Computed values

clean W(110) single-crystal surface, ordered monolayer of the amine C10H6F17N (R-NH2 → RNH2*, R = 1H,1H,2H,2H-perfluorodecyl), 3.54 molecules per nm², 1 per cell | r2SCAN+rVV10 on rev-vdW-DF2 geometries (remark: not checked against measurements) | energy of reaction per attached molecule starting from the unfunctionalised substrate and the gas (negative if downhill): -2.08 eV | Φ_bare: 5.01 eV
clean Cu(111) single-crystal surface, ordered monolayer of the carboxylic acid C13H23F3O2 (R-COOH → RCOO* + ½ H2, R = 12,12,12-trifluorododecyl), 3.64 molecules per nm², 1 per cell | rev-vdW-DF2 (remark: not checked against measurements) | energy of reaction per attached molecule starting from the unfunctionalised substrate and the gas (negative if downhill): -1.52 eV | area-normalised energy of reaction between the uncoated substrate and the vapour (negative when exothermic): -5.5 eV/nm² | Φ_bare: 5.07 eV
clean Ru(0001) single-crystal surface, ordered monolayer of the carboxylic acid C5H10O2 (R-COOH → RCOO* + ½ H2, R = butyl), 3.97 molecules per nm², 1 per cell | rev-vdW-DF2 (remark: not checked against measurements) | energy of reaction per attached molecule starting from the unfunctionalised substrate and the gas (negative if downhill): -1.58 eV | area-normalised energy of reaction between the uncoated substrate and the vapour (negative when exothermic): -6.3 eV/nm² | Φ_bare: 5.35 eV
bare α-Al2O3(0001), ordered monolayer of the thiol C6H6S (R-SH → RS* + H*, R = phenyl, H* on a surface anion), 2.56 molecules per nm², 1 per cell | optB88-vdW on rev-vdW-DF2 geometries (remark: not checked against measurements) | energy of reaction per attached molecule starting from the unfunctionalised substrate and the gas (negative if downhill): -2.40 eV
clean monoclinic HfO₂(-111), ordered monolayer of the thiol C11H24OS (R-SH → RS* + H*, R = 11-hydroxyundecyl, H* on a surface anion), 2.29 molecules per nm², 1 per cell | r2SCAN+rVV10 on rev-vdW-DF2 geometries (remark: not checked against measurements) | energy of reaction per attached molecule starting from the unfunctionalised substrate and the gas (negative if downhill): -2.73 eV
bare monoclinic WO3(001), ordered monolayer of the carboxylic acid C7H6O2 (R-COOH → RCOO* + H*, R = phenyl, H* on a surface anion), 3.69 molecules per nm², 2 per cell | r2SCAN+rVV10 on rev-vdW-DF2 geometries (remark: not checked against measurements; protons moved, so the layer isn't quite the equation's product) | energy of reaction per attached molecule starting from the unfunctionalised substrate and the gas (negative if downhill): -1.68 eV
bare anatase TiO2(101), ordered monolayer of the alcohol C18H38O (R-OH → RO* + H*, R = octadecyl, H* on a surface anion), 3.45 molecules per nm², 2 per cell | r2SCAN+rVV10 on rev-vdW-DF2 geometries (remark: not checked against measurements; protons moved, so the layer isn't quite the equation's product) | energy of reaction per attached molecule starting from the unfunctionalised substrate and the gas (negative if downhill): -2.51 eV
unfunctionalized Cu₂O(111), ordered monolayer of the amine C12H27N (R-NH2 → RNH2*, R = dodecyl), 3.23 molecules per nm², 1 per cell | rev-vdW-DF2 (remark: not checked against measurements; a non-stoichiometric surface may be more stable; includes a rearrangement of the surface) | energy of reaction per attached molecule starting from the unfunctionalised substrate and the gas (negative if downhill): -2.54 eV | area-normalised energy of reaction between the uncoated substrate and the vapour (negative when exothermic): -8.2 eV/nm²
clean Mo(110) single-crystal surface, ordered monolayer of the alcohol C18H38O (R-OH → RO* + ½ H2, R = octadecyl), 3.58 molecules per nm², 1 per cell | rev-vdW-DF2 (remark: not checked against measurements) | energy of reaction per attached molecule starting from the unfunctionalised substrate and the gas (negative if downhill): -3.20 eV | area-normalised energy of reaction between the uncoated substrate and the vapour (negative when exothermic): -11.5 eV/nm² | Φ_bare: 4.86 eV